Simulation summary

Nb2MoSiGe5 in C2 by r²SCAN → mean bond length between the Mo site and its 10 nearest neighbours 2.750 Å